Calculated properties

free-standing wz-ZnO(0001) (bulk space group P6_3mc, thickness of 7 cation layers), 2×2 cell, 2 OH⁻ on the positive face and 2 H⁺ on the negative face, 1 Be substituting Zn per 36 Å² cell, dopants in the outermost cation layer of the negative face by r2SCAN+rVV10 (remark: not checked against measurements) => average ECN of Be 3.4, mean Be bond distance 1.660 angstrom, average Bader charge of Be 1.74 e, mean bond-vector change far from the dopant atoms 0.00 angstrom